DFT results

Formula, Theory, Remark, Segregation energy from the same defect in bulk NiAl (negative if bound) [eV]
migration of the nickel vacancy along the Σ3 (111)/[1-10] symmetrical tilt boundary in NiAl with the CsCl structure, r2SCAN meta-GGA, not checked against measurements, -0.20